## Ga$_{2}$B$_{2}$N$_{3}$P [P$\bar{6}$m2]
rev-vdW-DF2 results
volumetric mass density: 3.337 g/cm^3
mean distance to the closest neighbouring atom: 1.870 angstrom
a: 3.240 angstrom
c: 12.81 angstrom
mean Ga-site bond distance (CN = 3): 1.870 angstrom

## MoNbCN [P3m1]
PET-MAD-S 1.6 (machine-learned potential) results
remark: without LO-TO splitting
maximum zone-center phonon frequency (no LO-TO splitting): 694 cm⁻¹